DFT results

According to r2SCAN, the V_Tl[0] defect (10-fold site) in Tl3CoCl5 (thallium cobalt chloride) [#140] (36-atom supercell) has a net spin magnetisation per cell of 13 Bohr magnetons and a maximum site-projected spin moment of 2.606 Bohr magnetons.

At the PBEsol level, the Zr_Ag defect in AgGaTe2 (silver gallium telluride) [#122] (site fraction 1/8) (remark: doubtful: the moment doesn't fit the electron count, so bands are partly filled on this k-mesh) shows a net spin magnetisation per cell of 1.658 Bohr magnetons and a maximum site-projected spin moment of 0.622 Bohr magnetons.

According to PBEsol, the P_O defect in BaWO4 (barium tungsten oxide) [#15] (site fraction 1/16) has a net spin magnetisation per cell of 1 Bohr magnetons and a maximum site-projected spin moment of 0.372 Bohr magnetons.

At the MS-B86bl level, the Bi_Pb defect in Na2CdPbO4 (sodium cadmium lead oxide) [#10] (site fraction 1/4) shows a net spin magnetisation per cell of 0.944 Bohr magnetons and a maximum site-projected spin moment of 0.166 Bohr magnetons.

At the r2SCAN level, the Zn_Pd defect (site 5 of 5) in Mn-Pd-Au compound MnPd12Au3 [#123] (site fraction 1/24) (remark: doubtful) shows a net spin magnetisation per cell of 11.37 Bohr magnetons.

According to HSE06, As substituting for C in Sc4C3 [I-43d] (1 in 12) (remark: doubtful) has a net spin magnetisation per cell of 0.000 Bohr magnetons and a maximum site-projected spin moment of 0.000 Bohr magnetons.

According to PBEsol, the Mn_Si defect (site 2 of 4) in 8H-SiC [#186] (with 12.5% manganese) (remark: doubtful: the moment doesn't fit the electron count, so bands are partly filled on this k-mesh) has a net spin magnetisation per cell of 1.765 Bohr magnetons and a maximum site-projected spin moment of 1.804 Bohr magnetons.

At the PBEsol level, the Ag_Cd defect in CdSnGe2O7 [#74] (site fraction 1/4) shows a net spin magnetisation per cell of 1 Bohr magnetons and a maximum site-projected spin moment of 0.412 Bohr magnetons.

According to r2SCAN, the V_Ge[0] defect in PbGeP2O8 [#15] (48-atom supercell) has a net spin magnetisation per cell of 2.061 Bohr magnetons and a maximum site-projected spin moment of 0.618 Bohr magnetons.

According to HSE06, the As_Te defect (3-fold site) in In2Te3 (indium telluride) [#8] (site fraction 1/21) (remark: doubtful) has a net spin magnetisation per cell of 0.500 Bohr magnetons and a maximum site-projected spin moment of 0.052 Bohr magnetons.

At the LDA level, the V_Mg[0] defect in SrMg2H6 (strontium magnesium hydride) [#123] (72-atom supercell) (remark: doubtful: the moment doesn't fit the electron count, so bands are partly filled on this k-mesh) shows a net spin magnetisation per cell of 0.865 Bohr magnetons and a maximum site-projected spin moment of 0.259 Bohr magnetons.

According to PBEsol+U, the Te_Sc defect in 3R-ScCuO2 (site fraction 1/7) has a net spin magnetisation per cell of 1 Bohr magnetons and a maximum site-projected spin moment of 0.205 Bohr magnetons.

According to PBEsol, the Na_Ca defect in CaMnF6 (calcium manganese fluoride) [#225] (site fraction 1/4) has a net spin magnetisation per cell of 11 Bohr magnetons and a maximum site-projected spin moment of 2.669 Bohr magnetons.

According to r2SCAN, the Ir_Mg defect in cubic Mg2Ge (site fraction 1/32) (remark: doubtful: the moment doesn't fit the electron count, so bands are partly filled on this k-mesh) has a net spin magnetisation per cell of 1.889 Bohr magnetons and a maximum site-projected spin moment of 0.746 Bohr magnetons.

According to PBEsol, the N_O defect (site 3 of 3) in La2CrO6 (lanthanum chromium oxide) [#15] (site fraction 1/24) has a net spin magnetisation per cell of 1 Bohr magnetons and a maximum site-projected spin moment of 0.732 Bohr magnetons.

According to r²SCAN+rVV10, the Pb_Al defect in YAP (YAlO3) (site fraction 1/8) has a net spin magnetisation per cell of 1 Bohr magnetons and a maximum site-projected spin moment of 0.220 Bohr magnetons.

According to r2SCAN, a neutral B interstitial in Mn2Rh6B [Fm-3m] (36-atom cell) (remark: doubtful) has a net spin magnetisation per cell of 33.83 Bohr magnetons.

According to PBEsol, Cl substituting for O (site 4 of 5) in Na2H4NiSe2O10 [P-1] (1 in 20) has a net spin magnetisation per cell of 5 Bohr magnetons and a maximum site-projected spin moment of 1.634 Bohr magnetons.

According to optB88-vdW, P substituting for C in TlBC4N4 [C2/c] (1 in 16) has a net spin magnetisation per cell of 1 Bohr magnetons and a maximum site-projected spin moment of 0.351 Bohr magnetons.

According to PBEsol+SOC, the Te_Mg defect in geikielite (MgTiO3) [#148] (site fraction 1/8) has a net spin magnetisation per cell of 1.987 Bohr magnetons, a maximum site-projected spin moment of 0.340 Bohr magnetons and a largest magnitude of the atomic orbital moment μL of 0.014 Bohr magnetons.

According to vdW-DF2, the Sr_i[0] defect in Li2SrSe2 (lithium strontium selenide) [#164] (30-atom supercell) (remark: doubtful) has a net spin magnetisation per cell of 0.000 Bohr magnetons.

According to vdW-DF-cx, the Hg_Ga defect in alpha-Ga2O3 [#167] (site fraction 1/16) has a net spin magnetisation per cell of 0.999 Bohr magnetons and a maximum site-projected spin moment of 0.176 Bohr magnetons.

According to PBEsol+SOC, the Re_Si defect in zircon-type HfSiO4 (with 25% rhenium) has a net spin magnetisation per cell of 2.974 Bohr magnetons, a maximum site-projected spin moment of 2.096 Bohr magnetons and a largest magnitude of the atomic orbital moment μL of 0.114 Bohr magnetons.

According to LDA, the Ti_Cu defect in Cu2CdGeTe4 [#121] (site fraction 1/8) (remark: doubtful: the moment doesn't fit the electron count, so bands are partly filled on this k-mesh) has a net spin magnetisation per cell of 1.516 Bohr magnetons and a maximum site-projected spin moment of 1.368 Bohr magnetons.

At the r²SCAN+D3(BJ) level, Zn substituting for Al in β-Al2TiO5 [Cmcm] (1 in 12) shows a net spin magnetisation per cell of 1 Bohr magnetons and a maximum site-projected spin moment of 0.249 Bohr magnetons.

According to PBEsol, the Br_S defect (site 1 of 2) in Cs2Ni3S4 (cesium nickel sulfide) [#194] (site fraction 1/16) (remark: doubtful: the moment doesn't fit the electron count, so bands are partly filled on this k-mesh) has a net spin magnetisation per cell of 0.888 Bohr magnetons and a maximum site-projected spin moment of 0.188 Bohr magnetons.

According to optB88-vdW+U, the S_Br defect (site 2 of 2) in FeZrBr6 (iron zirconium bromide) [#12] (site fraction 1/24) has a net spin magnetisation per cell of 0.999 Bohr magnetons.

At the optB88-vdW level, a neutral Al vacancy (site 2 of 2) in LaFeAl2O6 [R3] (40-atom cell) (remark: not the ground state; doubtful: the moment doesn't fit the electron count, so bands are partly filled on this k-mesh) shows a net spin magnetisation per cell of 13.81 Bohr magnetons and a maximum site-projected spin moment of 3.021 Bohr magnetons.

At the r2SCAN level, the V_Te[0] defect (5-fold site) in Sr2HfTe4 (strontium hafnium telluride) [#55] (28-atom supercell) (remark: doubtful: the moment doesn't fit the electron count, so bands are partly filled on this k-mesh) shows a net spin magnetisation per cell of 1.335 Bohr magnetons and a maximum site-projected spin moment of 0.236 Bohr magnetons.

At the r2SCAN level, the V_As[0] defect (site 2 of 3) in ordered In0.25Al0.75P0.25As0.75 [#156] (32-atom supercell) (remark: doubtful: the moment doesn't fit the electron count, so bands are partly filled on this k-mesh) shows a net spin magnetisation per cell of 0.779 Bohr magnetons and a maximum site-projected spin moment of 0.083 Bohr magnetons.

At the PBEsol level, the Ti_In defect (next to 3 As and 1 Sb) in InAl2As2Sb [#6] (site fraction 1/4) shows a net spin magnetisation per cell of 0.968 Bohr magnetons and a maximum site-projected spin moment of 0.706 Bohr magnetons.

According to PBEsol, a neutral Rb vacancy (next to 1 Au and 5 Br) in Rb4AuBr3 [Cmmm] (32-atom cell) has a net spin magnetisation per cell of 1 Bohr magnetons and a maximum site-projected spin moment of 0.259 Bohr magnetons.